Simulation summary

In3GaSbAs3 [Pmm2] by MACE-MPA-0 (machine-learned potential) (remark: without LO-TO splitting) => highest phonon wavenumber at q = 0 (without LO–TO splitting) 215 cm-1